DFT results

formula; symmetry; system; functional; remark; result
unsupported 6-cation-layer slab model of the rutile (P42/mnm) TiO2 (101) surface; -; 2 by 1 cell, each surface having taken up 5 HF for every 50 Å²; r2SCAN+rVV10; "not checked against measurements; these methods wrongly put other TiO2 phases below rutile"; relative energy (bulk P42/mnm rutile plus free HF at 0 K taken as zero) -295.3 meV per cation
Si0.5Ge0.5(100)-(2×1), one H per dimer atom, with 0.8 HF nm⁻² adsorbed; -; 1.23 nm^2 surface supercell; r2SCAN+rVV10; "a rebuilt layer, which a real surface needn't reach; one random arrangement of the alloy"; "⟨q_Bader⟩, added H, CN_Ge = 1 -0.32 e; mean bonded H-Ge interatomic distance, added H attached to 1 Ge 1.537 Å"
bare ruthenium(0001); -; "reaction HfCl4 → HfCl3* + Cl* at a full inhibitor layer of acetylacetone (enol) (bound by Hacac → C5H7O2* + ½ H2; 2.5 per nm²), less one molecule per cell,, at a gas pressure of 10 Pa, in a 1.57 nm² simulation cell"; transition-state theory on r2SCAN+rVV10; "not checked against measurements; with estimated vibrations"; "decadic logarithm of the reverse reaction rate constant, k in s⁻¹, at 250 °C 6.9; log10 of the reactive sticking coefficient at 250 °C 0.0"
Au2BaSn2; P4/nmm, #129; geometry optimized at the r²SCAN level; r2SCAN+SOC; -; ⟨vF⟩ 7.55 ×10⁵ m/s
bare C54-TiSi2(001); -; "surface Ti atom (bonded to H and 7 Si, and to C of the adsorbate; 0.1 Å below the adsorbate-free surface's top heavy atom) beside reacted Ta(NtBu)(NEt2)3 (split into C12H29N3Ta (on Si and Ti) and C4H10N (on Si and Ti)), coverage 0.64 per nm²"; RPBE ΔSCF on r2SCAN+rVV10 geometries; "its lab check passed, but had no case like this; the thin slab distorts; the surface is metastable, as it has a lower form; other products may be lower"; Ti 2p3/2 binding energy shift relative to the substrate peak 0.22 eV
Si adatom on bare TiN(111), Ti-terminated; -; -; transition-state theory on rev-vdW-DF2; "the same calculation in r2SCAN+rVV10 missed its lab check on barriers; the program warned about an electronic state"; "hopping rate per path in the easiest direction at 25 °C 8.8e+07 s⁻¹; hopping rate per path in the easiest direction at 100 °C 7.7e+08 s⁻¹; hopping rate per path in the easiest direction at 250 °C 9.1e+09 s⁻¹; hopping rate per path in the easiest direction at 400 °C 3.6e+10 s⁻¹"
wurtzite GaN; -; interstitial W (W_{i}), total magnetic moment 0 μB for q = +6 and 1 μB for q = +5, metastable configuration at q = +5; DD-r2SCAN; "the same atoms are lower as another defect; an unsure charge correction; such values missed their lab check"; PL band width W(0 K) for electron capture by the +6 state 0.38 eV
Ta; Im-3m, #229; freestanding 3.98-nm-thick (110)-oriented thin film, at 300 K, for charge transport in the [1-1-1] direction in a slab of 17 atomic planes; RPBE on rescaled r2SCAN geometries; not checked against measurements; "ballistic conductance per unit width 71.0 G₀/nm; ballistic conductance normalised to cross-sectional area 1.37 ×10¹⁵ S/m²; ballistic conductance per unit area relative to bulk 0.811; electrical conductivity normalized to the bulk value for the same constant relaxation time 0.683"
the reaction Si3H8* → SiH3SiH2SiH2* + H* on Ru/Si-terminated CsCl-type RuSi(110); -; -; r2SCAN+rVV10//rev-vdW-DF2; "the same calculation in rev-vdW-DF2 missed its lab check; the surface itself rearranges; it probably has a faster way to split"; transition-state energy referenced to the vapor-phase reactant -3.46 eV
rutile GeO2; P42/mnm, #136; Mo-for-Ge substitution (Mo_{Ge}), using elemental reference phases for the atomic chemical potentials; r2SCAN with HSE06 band edges; not checked against measurements; "defect formation energy E^f for a mid-gap Fermi level -0.72 eV; thermodynamically stable charge state at EF = E_VBM + Eg/2 1 e"
amorphous HfO2 surface bearing 6.7 OH groups per nm²; -; "reaction [C6H6N]* + MoO2Cl2 → Cl* + [C6H6N]MoO2Cl at a full inhibitor layer of aniline (bound by aniline + OH* → C6H6N* + H2O; 4.2 per nm²), less one molecule per cell,, simulation cell cross-section 1.19 nm²"; HSE06-D3(BJ)//r2SCAN+rVV10; "not checked against measurements; in the adsorbed product the ligand only bridges to the surface; one patch of a glass that a learned potential made"; ΔE_rxn (separated reactants → adsorbed products) -0.42 eV
(2×1) Si(100) with one hydrogen atom chemisorbed on each atom of the surface dimers; -; "etch step F2(g) → F (on a further Si and a further Si) + F (on a further Si), with the surface's Si-Si and Si-Si parted (the first reaction of F2 near the Si-O back bond of (*O)2(*SiH)SiH; O inserted in two of its back bonds), supercell cross-section 1.18 nm²"; RPBE//r2SCAN+rVV10; not checked against measurements; E(product) − E(separated reactants) -4.59 eV